- bixbyite In2O3 (space group Ia-3, no. 206), complex of C replacing O and Ti replacing In (CO–TiIn), charge +2, spin 1/2, on the In site with 6 O at a mean 2.19 Å, about C1 symmetry, nucleus: In with 5 O at 2.16 to 2.20 Å and 1 C at 2.40 Å, 2.4 Å from the atom with the most spin: r2SCAN on HSE06 geometries quadrupole coupling eQVzz/h of ¹¹⁵In 111 MHz, net spin on the atom (in its Voronoi cell) 0.041 electrons
- monoclinic HfO2, complex of In replacing Hf and a Cu interstitial defect (In_Hf–Cu_i), charge -1, spin 1/2, about C1 symmetry, nucleus: In with 7 O at 2.16 to 2.34 Å and 1 Cu at 2.58 Å, part of the defect, 2.58 Å from the atom with the most spin: HSE06 (remark: this charge is never the stable one) quadrupole coupling eQVzz/h of ¹¹⁵In -81.4 MHz, field-gradient asymmetry η 0.73, net spin on the atom (in its Voronoi cell) 0.001 electrons, net s spin on the atom (in its PAW sphere) 0.001 electrons
- InGaZnO4 (space group P2/m), interstitial F, Ga and Zn ordered in rows, charge +2, spin 3/2, about Cs symmetry, nucleus: In with 6 O at 2.14 to 2.25 Å, 7.38 Å from the atom with the most spin, mean of 2 alike: r2SCAN on HSE06 geometries (remark: the sign means little, as η is near 1) quadrupole coupling eQVzz/h of ¹¹⁵In 137 MHz